Calculated properties

With rev-vdW-DF2, we obtain for SiOCH(CH2N(CH3)2)(CH3) adsorbed on Ni(111) a shortest bond from adsorbate N to surface Ni of 2.23 Å, a shortest bond from adsorbate Si to surface Ni of 2.16 Å, a longest C-C bond length within the adsorbate of 1.54 Å, a longest C-N bond length within the adsorbate of 1.49 Å, a C-O bond length within the adsorbate of 1.46 Å and a O-Si bond length within the adsorbate of 1.65 Å.
Calculations on SiCl2N(C(CH3)(NCH(CH3)2))(CH(CH3)2) adsorbed on Ni-terminated δ-Ni2Si(100) (axes b < a < c) with rev-vdW-DF2 yield a shortest bond from adsorbate N to surface Ni of 2.01 Å, a shortest bond from adsorbate Si to surface Ni of 2.23 Å, a shortest bond from adsorbate Si to surface Si of 2.92 Å, a shortest bond from adsorbate Cl to surface Ni of 2.28 Å, a longest C-C bond length within the adsorbate of 1.54 Å and a longest C-N bond length within the adsorbate of 1.50 Å.